Relaxed structures from a DFT study of the reaction ZnEt2 → ZnEt* + Et* (dissociative adsorption) on monolayer MoS2, with one top S in 16 missing

They can include metastable forms and reference structures, such as a clean host or a free molecule. Learned potentials proposed many of the starting structures, and made any amorphous part.

A slab (C4H10Mo16S31Zn), relaxed in r2SCAN+rVV10 with the first atom held:
62
Lattice="12.6927 0 0 -6.3464 10.9922 0 0 0 20" pbc="T T F"
S 1.587 0.916 6.052
S 11.076 0.918 6.046
S 4.768 6.423 6.043
S 7.896 6.423 6.046
S -3.195 9.199 6.048
S 3.163 9.198 6.042
S 6.333 9.175 5.989
S 4.746 0.935 6.098
S 7.914 0.936 6.096
S -0.015 3.675 6.073
S 3.169 3.672 6.085
S 6.333 3.675 6.096
S 9.495 3.674 6.085
S -1.604 6.429 6.072
S 1.573 6.429 6.07
S -0.016 9.188 6.085
Mo -0.016 1.817 7.609
Mo 3.153 1.839 7.644
Mo 9.509 1.838 7.639
Mo -1.607 4.593 7.628
Mo 1.578 4.594 7.627
Mo 4.753 4.607 7.637
Mo 7.912 4.607 7.639
Mo -0.015 7.35 7.628
Mo -3.216 7.36 7.603
Mo 3.186 7.359 7.599
Mo 6.331 7.399 7.56
Mo -4.826 10.063 7.562
Mo -1.614 10.093 7.64
Mo 1.584 10.093 7.638
Mo 4.794 10.063 7.554
Mo 6.331 1.848 7.657
S 1.524 0.856 9.164
S 4.734 0.925 9.207
S 7.929 0.925 9.204
S 11.134 0.851 9.155
S -0.015 3.663 9.166
S 3.158 3.687 9.192
S 6.332 3.694 9.203
S 9.508 3.683 9.194
S -1.621 6.439 9.168
S 1.592 6.44 9.167
S 4.785 6.505 9.154
S 7.876 6.504 9.158
S -3.274 9.173 9.156
S -0.014 9.172 9.192
S 3.246 9.173 9.152
H 6.43 9.053 10.488
H 1.666 2.81 11.593
C 6.496 9.255 11.562
H -0.875 2.548 11.747
Zn -0.031 0.172 11.861
H -5.176 8.976 11.852
H 4.456 8.602 12.003
H 5.653 7.324 12.159
C 5.481 8.394 12.321
C -0.197 2.02 12.426
C 1.129 2.776 12.544
H 0.983 3.813 12.863
H 1.801 2.308 13.268
H -0.706 2.009 13.398
H 5.523 8.565 13.399

A slab (C4H10Mo16S31Zn), relaxed in r2SCAN+rVV10 with the first atom held:
62
Lattice="12.6927 0 0 -6.3464 10.9922 0 0 0 20" pbc="T T F"
S 1.587 0.916 6.052
S 11.072 0.915 6.05
S 3.163 9.196 6.05
S 6.33 9.174 5.996
S 4.747 0.933 6.104
S 7.913 0.934 6.1
S -0.018 3.678 6.078
S 3.166 3.672 6.094
S 6.329 3.675 6.103
S 9.493 3.674 6.093
S -1.607 6.429 6.08
S 1.572 6.427 6.079
S 4.766 6.42 6.053
S 7.894 6.422 6.054
S -3.195 9.197 6.056
S -0.018 9.186 6.092
Mo -0.019 1.816 7.605
Mo 3.152 1.835 7.648
Mo 9.508 1.836 7.645
Mo -1.609 4.593 7.636
Mo 1.574 4.591 7.636
Mo 4.75 4.605 7.648
Mo 7.909 4.605 7.647
Mo -0.017 7.348 7.635
Mo -3.219 7.358 7.612
Mo 3.184 7.358 7.608
Mo 6.33 7.4 7.568
Mo -4.827 10.064 7.564
Mo -1.614 10.093 7.649
Mo 1.583 10.092 7.643
Mo 4.791 10.063 7.564
Mo 6.331 1.847 7.661
S 1.518 0.857 9.161
S 4.737 0.927 9.21
S 7.928 0.923 9.21
S 11.135 0.857 9.161
S -0.018 3.655 9.174
S 3.152 3.68 9.202
S 6.33 3.691 9.211
S 9.507 3.68 9.199
S -1.623 6.438 9.176
S 1.59 6.439 9.175
S 4.783 6.504 9.164
S 7.875 6.503 9.165
S -3.281 9.173 9.167
S -0.012 9.17 9.197
S 3.243 9.173 9.16
H 6.104 9.135 10.469
C 6.359 9.091 11.533
H -1.594 9.938 11.548
H 6.601 8.04 11.733
H 3.291 1.035 11.788
Zn -4.728 10.136 11.845
H 4.283 8.889 12.204
H 4.856 10.552 12.157
C 3.162 0.16 12.434
C 5.158 9.525 12.38
C -1.88 10.355 12.517
H -1.042 10.974 12.856
H -1.961 9.514 13.21
H 2.908 0.561 13.423
H 5.376 9.48 13.45

A slab (C4H10Mo16S31Zn), relaxed in r2SCAN+rVV10 with the first atom held:
62
Lattice="12.6927 0 0 -6.3464 10.9922 0 0 0 20" pbc="T T F"
S 1.587 0.916 6.052
S 11.075 0.917 6.05
S 4.769 6.422 6.05
S 3.166 9.199 6.046
S 6.332 9.177 5.995
S 4.748 0.934 6.103
S 7.914 0.937 6.098
S -0.016 3.678 6.078
S 3.168 3.674 6.09
S 6.333 3.677 6.102
S 9.494 3.678 6.092
S -1.606 6.429 6.079
S 1.573 6.428 6.074
S 7.897 6.424 6.054
S -3.192 9.198 6.055
S -0.017 9.188 6.088
Mo -0.015 1.817 7.608
Mo 3.152 1.837 7.645
Mo 9.51 1.839 7.643
Mo -1.606 4.594 7.636
Mo 1.576 4.593 7.633
Mo 4.751 4.606 7.644
Mo 7.911 4.608 7.648
Mo -0.014 7.35 7.631
Mo -3.216 7.361 7.611
Mo 3.186 7.36 7.602
Mo 6.333 7.403 7.566
Mo -4.824 10.063 7.565
Mo -1.612 10.093 7.648
Mo 1.585 10.093 7.639
Mo 4.792 10.065 7.564
Mo 6.332 1.85 7.66
S 1.525 0.857 9.166
S 4.734 0.93 9.209
S 7.93 0.924 9.207
S 11.134 0.86 9.159
S -0.015 3.657 9.175
S 3.154 3.683 9.198
S 6.33 3.693 9.21
S 9.508 3.682 9.199
S -1.619 6.441 9.175
S 1.593 6.441 9.171
S 4.783 6.505 9.159
S 7.876 6.508 9.166
S -3.279 9.173 9.167
S -0.006 9.17 9.192
S 3.244 9.173 9.156
H 6.146 9.37 10.462
H -1.505 10.151 11.426
C 6.247 9.172 11.534
H 6.065 8.096 11.653
H -1.646 8.516 12.046
H 4.185 9.758 11.999
Zn -4.636 9.558 12.108
H 11.702 0.061 12.21
C -1.666 9.57 12.336
C 5.208 9.976 12.324
H -0.799 9.745 12.981
C -2.977 9.963 13.016
H 3.373 0.043 13.242
H 5.254 9.759 13.394
H -3.057 9.461 13.989

A slab (C4H10Mo16S31Zn), relaxed in r2SCAN+rVV10 with the first atom held:
62
Lattice="12.6927 0 0 -6.3464 10.9922 0 0 0 20" pbc="T T F"
S 1.587 0.916 6.052
S 6.328 9.176 5.998
S 4.747 0.933 6.106
S 7.912 0.933 6.102
S 11.072 0.912 6.053
S -0.018 3.68 6.079
S 3.166 3.672 6.096
S 6.328 3.677 6.105
S 9.492 3.674 6.094
S -1.607 6.429 6.082
S 1.572 6.427 6.081
S 4.765 6.42 6.055
S 7.894 6.421 6.056
S -3.194 9.196 6.056
S -0.02 9.186 6.094
S 3.163 9.196 6.052
Mo -0.02 1.816 7.606
Mo 3.151 1.835 7.649
Mo 9.508 1.835 7.647
Mo -1.609 4.594 7.638
Mo 1.574 4.591 7.638
Mo 7.909 4.605 7.65
Mo -0.017 7.348 7.637
Mo -3.219 7.358 7.614
Mo 3.184 7.359 7.61
Mo 6.329 7.4 7.569
Mo -4.827 10.064 7.565
Mo 1.581 10.091 7.644
Mo 4.791 10.063 7.568
Mo 6.332 1.849 7.663
Mo 4.748 4.605 7.65
Mo -1.615 10.094 7.651
S 1.516 0.856 9.162
S 4.737 0.928 9.211
S 7.928 0.922 9.211
S 11.136 0.858 9.162
S -0.019 3.655 9.176
S 3.152 3.679 9.204
S 6.329 3.692 9.214
S 9.507 3.68 9.202
S -1.623 6.439 9.178
S 1.59 6.438 9.176
S 4.784 6.504 9.165
S 7.873 6.503 9.166
S -3.282 9.173 9.169
S -0.013 9.17 9.2
S 3.241 9.173 9.162
H 6.16 9.1 10.493
H -1.619 9.922 11.544
C 6.381 9.073 11.566
H 3.272 1.041 11.767
H 6.631 8.027 11.785
Zn -4.724 10.138 11.896
H 4.834 10.517 12.119
H 4.288 8.846 12.168
C 3.169 0.182 12.439
C 5.145 9.498 12.366
C -1.865 10.389 12.502
H 5.33 0.035 12.769
H -1.909 9.585 13.241
H 2.943 0.608 13.424
H 5.325 9.471 13.443

A slab (C4H10Mo16S31Zn), relaxed in r2SCAN+rVV10 with the first atom held:
62
Lattice="12.6927 0 0 -6.3464 10.9922 0 0 0 20" pbc="T T F"
S 1.587 0.916 6.052
S 7.932 1.013 5.92
S 11.11 1.071 5.877
S 9.526 3.781 5.938
S 1.614 6.478 5.946
S 0.004 9.228 5.927
S 3.164 9.224 5.869
S 4.761 0.996 5.966
S 0.021 3.737 5.955
S 3.198 3.732 5.977
S 6.361 3.761 5.962
S -1.583 6.497 5.962
S 4.842 6.515 6.004
S 7.917 6.535 6.027
S -3.192 9.232 6.029
S 6.401 9.236 6.022
Mo 4.737 10.214 7.335
Mo -0.036 1.908 7.505
Mo 3.193 1.905 7.535
Mo 6.368 1.921 7.502
Mo 9.525 1.932 7.469
Mo -1.567 4.662 7.509
Mo 1.605 4.655 7.515
Mo 4.788 4.657 7.537
Mo 7.953 4.655 7.527
Mo 0.026 7.403 7.499
Mo 3.2 7.421 7.488
Mo -1.542 10.146 7.515
Mo 1.605 10.153 7.459
Mo -3.136 7.397 7.559
Mo 6.376 7.472 7.627
Mo -4.752 10.049 7.666
S 7.964 0.985 9.024
S 11.087 0.962 9.021
S 0.068 9.233 9.05
S 3.259 9.278 8.991
S 1.603 0.987 9.127
S 4.803 0.986 9.07
S 0.008 3.738 9.062
S 3.187 3.745 9.082
S 6.375 3.734 9.08
S 9.547 3.728 9.062
S -1.532 6.474 9.08
S 1.619 6.503 9.05
S 4.737 6.488 9.098
S 7.973 6.452 9.097
S -3.05 9.229 9.121
H 5.95 8.432 9.379
C 6.756 9.194 9.51
H 6.086 10.047 9.59
Zn 3.013 0.524 10.888
C 7.314 8.928 10.908
H -4.591 8.181 10.98
H -4.986 9.853 11.346
H 6.496 8.607 11.562
H -0.521 10.977 11.915
H -1.425 9.49 12.168
C 3.794 0.306 12.647
C -1.258 10.495 12.562
H 3.968 1.308 13.048
H -3.29 10.811 13.289
H -0.799 10.386 13.55

A slab (C4H10Mo16S31Zn), relaxed in r2SCAN+rVV10 with the first atom held:
62
Lattice="12.6927 0 0 -6.3464 10.9922 0 0 0 20" pbc="T T F"
S 1.587 0.916 6.052
S 7.934 1.012 5.922
S 11.111 1.07 5.88
S 9.527 3.78 5.942
S 0.005 9.227 5.929
S 3.164 9.223 5.872
S 4.761 0.997 5.965
S 0.021 3.734 5.96
S 3.198 3.732 5.979
S 6.362 3.761 5.963
S -1.582 6.495 5.965
S 1.614 6.478 5.95
S 4.842 6.515 6.006
S 7.918 6.534 6.028
S -3.192 9.232 6.03
S 6.4 9.235 6.022
Mo 4.738 10.215 7.338
Mo -0.034 1.903 7.508
Mo 3.192 1.904 7.537
Mo 6.37 1.921 7.502
Mo 9.526 1.931 7.472
Mo -1.566 4.661 7.512
Mo 1.605 4.654 7.518
Mo 4.789 4.655 7.538
Mo 7.953 4.654 7.529
Mo 0.026 7.403 7.503
Mo 3.2 7.42 7.491
Mo -1.541 10.148 7.514
Mo 1.605 10.153 7.461
Mo -3.136 7.395 7.561
Mo 6.378 7.471 7.629
Mo -4.756 10.051 7.665
S 7.964 0.986 9.026
S 11.089 0.961 9.025
S 3.258 9.278 8.994
S 1.61 0.985 9.139
S 4.804 0.99 9.067
S 0.009 3.735 9.064
S 3.188 3.744 9.083
S 6.375 3.733 9.082
S 9.548 3.727 9.065
S -1.532 6.472 9.083
S 1.619 6.503 9.054
S 4.738 6.487 9.1
S 7.973 6.452 9.1
S -3.05 9.232 9.118
S 0.066 9.235 9.053
H 5.938 8.438 9.373
C 6.753 9.188 9.508
H 6.092 10.049 9.589
Zn 3.05 0.364 10.861
C 7.305 8.912 10.908
H -4.556 8.214 10.976
H -5.066 9.85 11.379
H 6.5 8.522 11.54
H 5.899 0.079 11.936
H 5.405 1.716 12.342
C 3.835 0.229 12.632
C 5.295 0.669 12.63
H -2.614 10.174 12.929
H 3.233 0.826 13.32
H 5.739 0.555 13.624

A slab (C4H10Mo16S31Zn), relaxed in r2SCAN+rVV10 with the first atom held:
62
Lattice="12.6927 0 0 -6.3464 10.9922 0 0 0 20" pbc="T T F"
S 1.587 0.916 6.052
S 6.378 3.667 5.944
S 4.758 6.425 5.892
S 8.019 6.39 5.898
S 4.778 0.929 5.99
S 7.971 0.934 5.986
S 11.152 0.896 6.049
S 0.023 3.678 5.984
S 3.181 3.687 5.95
S 9.572 3.664 5.962
S -1.566 6.447 5.979
S 1.606 6.457 5.969
S 0.019 9.201 6.001
S 3.252 9.234 6.027
S 6.387 9.222 6.046
S -3.225 9.214 6.075
Mo 6.406 7.29 7.357
Mo 3.204 1.888 7.537
Mo 6.381 1.86 7.527
Mo 9.542 1.866 7.55
Mo -1.557 4.609 7.532
Mo 1.613 4.618 7.521
Mo 4.784 4.61 7.481
Mo 7.97 4.588 7.492
Mo -3.178 7.313 7.528
Mo 0.022 7.36 7.539
Mo 3.215 7.359 7.511
Mo 0.025 1.883 7.582
Mo -1.566 10.11 7.56
Mo 1.615 10.116 7.56
Mo -4.83 10.148 7.689
Mo 4.847 10.087 7.651
S 6.37 3.71 9.047
S 7.913 6.426 9.044
S 4.854 6.481 9.013
S 1.655 1.041 9.143
S 4.788 0.971 9.096
S 7.956 0.959 9.104
S 11.108 0.986 9.121
S 0.03 3.734 9.104
S 3.218 3.739 9.071
S 9.537 3.71 9.085
S -1.571 6.436 9.084
S 1.63 6.448 9.073
S 0.025 9.184 9.105
S 3.176 9.157 9.121
S -3.154 9.193 9.154
H 5.465 9.226 9.395
C 6.525 9.552 9.531
H 6.935 8.548 9.614
C 6.561 10.171 10.929
Zn -2.906 10.688 10.901
H -0.015 0.241 10.994
H -5.145 10.025 11.387
H 5.849 9.644 11.572
H 3.195 2.5 12.084
H 1.72 1.654 12.533
C 3.522 0.429 12.694
C 2.78 1.761 12.773
H 4.582 0.547 12.931
H -3.239 10.686 13.387
H 2.845 2.186 13.779

A slab (C4H10Mo16S31Zn), relaxed in r2SCAN+rVV10 with the first atom held:
62
Lattice="12.6927 0 0 -6.3464 10.9922 0 0 0 20" pbc="T T F"
S 1.587 0.916 6.052
S -3.145 9.091 6.007
S 4.774 0.884 6.068
S 7.953 0.875 6.099
S -0.013 3.602 6.108
S 3.185 3.64 6.08
S 6.35 3.633 6.107
S 9.502 3.608 6.12
S -1.6 6.345 6.077
S 1.597 6.358 6.088
S 7.862 6.388 6.144
S 0.012 9.102 6.063
S 6.311 9.099 6.149
S 11.114 0.8 6.179
S 4.803 6.4 6.163
S 3.211 9.107 6.151
Mo -4.718 10.028 7.492
Mo 3.186 1.806 7.622
Mo 6.351 1.787 7.645
Mo 1.593 4.53 7.646
Mo -3.177 7.29 7.621
Mo -0.008 7.271 7.628
Mo -1.589 10.023 7.6
Mo 1.566 10.026 7.644
Mo 0.019 1.777 7.66
Mo 9.512 1.779 7.683
Mo -1.603 4.533 7.655
Mo 4.757 4.522 7.669
Mo 7.916 4.534 7.682
Mo 3.152 7.267 7.677
Mo 6.336 7.358 7.769
Mo 4.775 9.929 7.793
S -3.223 9.123 9.141
S 1.631 0.802 9.166
S 4.76 0.853 9.168
S 7.913 0.858 9.212
S 0.002 3.65 9.211
S 3.166 3.604 9.21
S 6.338 3.603 9.224
S 9.512 3.621 9.226
S 4.732 6.334 9.232
S -1.602 6.382 9.185
S 1.558 6.354 9.208
S 7.972 6.373 9.241
S -0.038 9.105 9.18
S 3.069 9.085 9.225
S 11.088 0.845 9.254
H 6.654 8.276 9.574
C 5.905 9.101 9.676
H 6.624 9.913 9.735
Zn 0.167 1.741 10.789
C 5.301 8.92 11.068
H 4.611 8.083 11.168
H 4.763 9.821 11.373
H 6.114 8.757 11.784
H 10.263 1.47 12.365
H 10.694 3.174 12.414
C -0.298 1.831 12.673
C 10.924 2.197 12.845
H -0.069 0.859 13.117
H 0.358 2.568 13.141
H 10.647 2.236 13.904
